Calculated properties

| crystal | case | theory | remark | result |
|---|---|---|---|---|
| amorphous In-Zn oxide (In:Zn = 1:5) | Zn atom (bonded to 4 O; 2.68 Å from the defect) at interstitial H (charge +1; as a hydroxyl; nearest metals Zn at 2.3 Å, Zn at 2.4 Å, Zn at 2.6 Å, Zn at 2.7 Å and Zn at 2.8 Å) | HSE06 on r2SCAN geometries | such values missed their lab check; a learned potential made the glass; includes a lasting rearrangement of the glass; the sign means little, as η is near 1 | zinc-67 quadrupolar coupling C_Q 11.5 MHz |
| a-InGaZnO4 | Zn atom (bonded to 4 O; 3.97 Å from the defect) at an O vacancy with one H 2.3 Å away (charge +1; as H on metal; the missing O was bonded to 1 In, 1 Ga and 2 Zn; the metals nearest to the vacant site are Ga at 2.0 Å, Zn at 2.2 Å, Zn at 2.4 Å, In at 3.0 Å and Ga at 3.1 Å) | LAK on r2SCAN geometries | such values missed their lab check; a learned potential made the glass; the sign means little, as η is near 1 | zinc-67 quadrupolar coupling C_Q 18.7 MHz |
| amorphous In-Ga-Zn-O (In:Ga:Zn = 1:1:4) | Zn atom (bonded to 4 O; 2.55 Å from the defect) at interstitial H (charge -1; as H on metal; nearest metals Zn at 1.8 Å, Ga at 1.8 Å, Zn at 2.2 Å, Zn at 2.5 Å and Zn at 2.7 Å) | LAK on r2SCAN geometries | such values missed their lab check; a learned potential made the glass; usually not the lowest form at this charge; the sign means little, as η is near 1 | zinc-67 quadrupolar coupling C_Q -24.4 MHz |
| amorphous Ga-Zn mixed oxide with a molar Ga-to-Zn ratio of 1:2 | Zn atom (bonded to 4 O at 1.90 to 2.23 Å), defect-free, melt-quenched sample 6 | r2SCAN | such values missed their lab check; a learned potential made the glass | zinc-67 quadrupolar coupling C_Q 37.7 MHz; asymmetry parameter of the nuclear quadrupole interaction 0.39 |